Calculated properties

## Ag₂GeO₃ (#59)
PBEsol results
ρ: 6.896 g cm⁻³
average nearest-neighbor distance ⟨d_NN⟩: 1.911 angstrom
unit cell dimension a: 3.045 angstrom
length of lattice vector b: 10.96 angstrom
cell length c: 4.852 angstrom
average distance from the Ge site to its 3 nearest neighbors: 1.775 angstrom

## BiYTeSe (#160)
PBE results
formation energy per atom: -0.69 eV per atom

## W₄SeS₇ (#160), -1% biaxial strain in the (0001) plane
PBE+D3(BJ) results
unit cell dimension a: 6.280 angstrom
cell length c: 18.39 angstrom
ρ: 8.239 g cm⁻³
average nearest-neighbor distance ⟨d_NN⟩: 2.412 angstrom
shortest W–neighbor distance in the first coordination shell: 2.401 angstrom
longest W bond length in the first coordination shell: 2.525 angstrom

## Zr₃N₂ (#160)
PET-OMat-S (machine-learned potential) results
bulk modulus K: 165 GPa